crystal	case	functional	remark	result
H atom transfer from adsorbed AlHI2 to the Al-terminated NiAl(100) surface, leaving AlI2*	-	harmonic transition-state theory on RPBE//rev-vdW-DF2	-	log10 of the forward rate constant in s⁻¹ at 200 °C 11.1; log10 of the forward rate constant in s⁻¹ at 300 °C 11.4; log10 of the forward rate constant in s⁻¹ at 400 °C 11.6; log10 of the reaction probability per incident gas molecule at 300 °C 0.0
reaction Ru(cymene)(chd)* → Ru(cymene)* + chd* on Ru(0001) precovered with 5.7 CO per nm²	1.59 nm² cell, chd: 1,3-cyclohexadiene, cymene: p-cymene	harmonic transition-state theory on optB88-vdW//rev-vdW-DF2	the same calculation in rev-vdW-DF2 missed its lab check on clean surfaces' barriers; the barrier may be too high, as the path starts above the reactants' lowest state; the path may rise further; only an estimate, as no saddle converged; may be too fast, as any rise to the separated fragments isn't counted	log10 of the forward rate constant in s⁻¹ at 200 °C -4.2; log10 of the forward rate constant in s⁻¹ at 300 °C -1.1; log10 of the forward rate constant in s⁻¹ at 400 °C 1.1